* isolated Zn atom on substrate-free single-layer h-BN with a 21.8° misorientation tilt boundary of pentagons and heptagons having homonuclear B-B bonds, at the site where it settles coming from above, 96 atoms per repeat unit of the sheet: HSE06+rVV10 on r2SCAN+rVV10 geometries (remark: the cell has a second, opposite boundary) top filled electronic level, measured from the vacuum level on the side where the atom sits -5.78 eV, E_LUMO vs. vacuum level on the side with the atom -2.12 eV
* Mo adatom on free-standing 1L 1H-WSe2 with a V_W + 3V_Se defect complex of adjacent sites, cut from the upper face, at the site where it settles coming from above, 77 atoms per repeat unit of the sheet: r2SCAN+rVV10 top filled electronic level, measured from the vacuum level on the side where the atom sits -5.11 eV, E_LUMO vs. vacuum level on the side with the atom -4.53 eV
* Rh adatom on free-standing 1L 1H-MoSe2 with a V_Mo + 3V_Se defect complex of adjacent sites, cut from the upper face, at the site where it settles coming from above, 77 atoms per repeat unit of the sheet: r2SCAN+rVV10 top filled electronic level, measured from the vacuum level on the side where the atom sits -5.35 eV, E_LUMO vs. vacuum level on the side with the atom -4.85 eV
* single Hf atom on freestanding pristine monolayer MoTe2 in the 1H phase, adatom at its adsorption site, supercell with 63 sheet atoms: HSE06+rVV10 on r2SCAN+rVV10 geometries top filled electronic level, measured from the vacuum level on the side where the atom sits -4.37 eV, E_LUMO vs. vacuum level on the side with the atom -3.59 eV
* one Pt atom on free-standing monolayer 1T-HfS2 with two S vacancies, one in each face and as close as they can be, where it lands, in a periodic sheet of 46 atoms: HSE06+rVV10 on r2SCAN+rVV10 geometries top filled electronic level, measured from the vacuum level on the side where the atom sits -5.01 eV, E_LUMO vs. vacuum level on the side with the atom -4.69 eV
* isolated Ru atom on substrate-free single-layer h-BN with a 21.8° misorientation tilt boundary of pentagons and heptagons having homonuclear N-N bonds, at the site where it settles coming from above, 96 atoms per repeat unit of the sheet: r2SCAN+rVV10 (remark: the cell has a second, opposite boundary) top filled electronic level, measured from the vacuum level on the side where the atom sits -4.19 eV, E_LUMO vs. vacuum level on the side with the atom -2.84 eV
* single Cs atom on freestanding 1H-phase MoS2 monolayer with both S atoms removed from each of two neighbouring columns, adatom at its adsorption site, supercell with 77 sheet atoms: r2SCAN+rVV10 top filled electronic level, measured from the vacuum level on the side where the atom sits -4.68 eV, E_LUMO vs. vacuum level on the side with the atom -4.08 eV
* one Bi atom on a free-standing pristine PtSe2 monolayer with the octahedral 1T structure, adatom at its adsorption site, supercell with 48 sheet atoms: HSE06+rVV10 on r2SCAN+rVV10 geometries top filled electronic level, measured from the vacuum level on the side where the atom sits -5.23 eV, E_LUMO vs. vacuum level on the side with the atom -4.46 eV
* individual Au atom on a free-standing 1H-WSe2 membrane with a hole of one W atom and the six Se atoms bonded to it, adatom at its adsorption site, supercell with 74 sheet atoms: HSE06+rVV10 on r2SCAN+rVV10 geometries top filled electronic level, measured from the vacuum level on the side where the atom sits -5.57 eV, E_LUMO vs. vacuum level on the side with the atom -4.90 eV
* one Li atom on free-standing pristine monolayer h-BN, where it lands, in a periodic sheet of 72 atoms: HSE06+rVV10 on r2SCAN+rVV10 geometries top filled electronic level, measured from the vacuum level on the side where the atom sits -3.09 eV, E_LUMO vs. vacuum level on the side with the atom -1.75 eV
* Cu adatom on freestanding h-BN (monolayer) with a four-atom pore, made by removing one N and its three neighbours, with all 6 rim atoms replaced by O, adatom at its adsorption site, supercell with 68 sheet atoms: r2SCAN+rVV10 top filled electronic level, measured from the vacuum level on the side where the atom sits -3.58 eV, E_LUMO vs. vacuum level on the side with the atom -2.08 eV
* one Al atom on free-standing monolayer 1H-MoSe2 with one Se vacancy in the upper face, where it lands from above, in a periodic sheet of 80 atoms: HSE06+rVV10 on r2SCAN+rVV10 geometries top filled electronic level, measured from the vacuum level on the side where the atom sits -5.72 eV, E_LUMO vs. vacuum level on the side with the atom -4.42 eV
* one Na atom on free-standing pristine monolayer 1H-MoS2, at 6% biaxial tension, where it lands, in a periodic sheet of 81 atoms: HSE06+rVV10 on r2SCAN+rVV10 geometries (remark: the spin state depends on the k-mesh) top filled electronic level, measured from the vacuum level on the side where the atom sits -4.99 eV, E_LUMO vs. vacuum level on the side with the atom -4.55 eV
* single Li atom on suspended single-layer 1H-MoTe2 with one V_Te in the top face, at the site where it settles coming from above, 62 atoms per repeat unit of the sheet: r2SCAN+rVV10 top filled electronic level, measured from the vacuum level on the side where the atom sits -4.65 eV, E_LUMO vs. vacuum level on the side with the atom -4.01 eV